DFT results

Al2Ge2O7 [C2/c] by the study of doping limits (r2SCAN, against HSE06's band edges) -> depth of the n-type pinning level below the bottom of the conduction band 1.28 eV, p-type pinning level E$_{pin}$ − E$_{VBM}$ 1.84 eV
CdAl4P4Se [R3m] by the study of doping limits (r2SCAN+rVV10, against HSE06's band edges) -> depth of the n-type pinning level below the bottom of the conduction band 0.17 eV, p-type pinning level E$_{pin}$ − E$_{VBM}$ 0.67 eV
rhombohedral HgCd$_4$S$_5$ [R3m] by the study of doping limits (r2SCAN, against HSE06's band edges) -> depth of the n-type pinning level below the bottom of the conduction band -0.48 eV, p-type pinning level E$_{pin}$ − E$_{VBM}$ 0.22 eV
rocksalt lead telluride by the study of doping limits (r2SCAN+rVV10, against HSE06's band edges) -> depth of the n-type pinning level below the bottom of the conduction band 0.059 eV, p-type pinning level E$_{pin}$ − E$_{VBM}$ -0.32 eV